Simulation summary

Task: estimate the r2SCAN+D4 result for tetragonal La5As4S [I4/mmm, #139].
Answer: calculated band gap 0.00 eV